Compound  Symmetry  Functional  Electrical resistivity of a square nanowire 8 nm wide at room temperature (r2SCAN) [uOhm cm]
HfCuSiP  P4/nmm, No. 129  r²SCAN  44.4